Simulation summary

Formula, Space group, Theory, Remark, Result, experiment
β′-arsenic(III) telluride, -, "r²SCAN+D4 with independent particles and HSE06's gap, where absorption reaches 1 per μm", "by direct transitions alone, 0.12 eV above the indirect gap", photon energy at which absorption reaches 1 per μm 0.81 eV, -
InGeSe, "R-3m, #166", optB86b-vdW, -, formation energy -0.3 eV/atom, -
Cu2CdSiTe2S2, "Fmm2, #42", r2SCAN, -, bulk modulus 62 GPa, -
(110) RhZn4 surface, "I4/m, #87", r2SCAN, -, surface energy 1.2 J/m2, -
indium gallium zinc oxide, "R3m, #160", "AMSET without the carriers' screening of phonons (r²SCAN's bands fitted to HSE06's, with spin-orbit coupling)", -, share of polar phonons in the pure crystal's scattering of electrons at 600 K 97 %; ratio of the best axis's peak power factor with electrons at 600 K by AMSET to the worst axis's at that doping 1.0; peak power factor with electrons at 600 K by AMSET along the best axis 2.2 μW/(cm K²); conductivity with 10¹⁹ electrons per cm³ at 600 K by AMSET 54 S/cm; mobility with 10¹⁹ electrons per cm³ at 600 K by AMSET 34 cm²/(V s), -
AsSe2, "C2, #5", r2SCAN, -, electronic permittivity by r2SCAN 7.93, -
BaBiSb, "P21/m, #11", r2SCAN, -, bulk modulus 30 GPa, -
LaLuO3, Pnma, r2SCAN, -, density 8.21 g/cm³; energy above competing phases -12 meV/atom; cohesive energy 7.14 eV/atom, -
titanium(IV) oxysulfate, "C2/c, #15", r2SCAN, -, bulk modulus 72 GPa, -
CdGaSbTe, "R3m, #160", HSE06+D3, -, volume 30 Å³/atom, -
SrPdTeO6, P-31c, r²SCAN+rVV10, -, density 5.54 g/cm³; energy above competing phases -59 meV/atom; cohesive energy 4.46 eV/atom, -
Cu2MnSiS4, "Pmn21, #31", r2SCAN, -, density 3.82 g/cm³; energy above competing phases -9 meV/atom; cohesive energy 4.15 eV/atom, "density 3.74 g/cm³ (orthorhombic, calculated from X-ray cell)"